Calculated properties

Task: estimate the PBE0-D3(BJ)//ωB97X-D3(BJ) result for the gas-phase dissociative electron attachment e⁻ + SiCpCl → SiCp + Cl⁻ (remark: not checked against measurements).
Answer: thermochemical threshold at 0 K 0.94 eV